{"compound": "TlCuPuSe3", "space_group": "Cmcm", "method": "r2SCAN+rVV10", "calculated minimum vertical gap between the valence and conduction bands [eV]": 0.35, "calculated band gap including spin-orbit coupling [eV]": 0.15}
{"compound": "RhHf6As2", "space_group": "P-62m", "method": "r2SCAN", "C11 [GPa]": 247, "C12 [GPa]": 102, "C13 [GPa]": 96.5, "C33 [GPa]": 229, "C44 [GPa]": 99.6}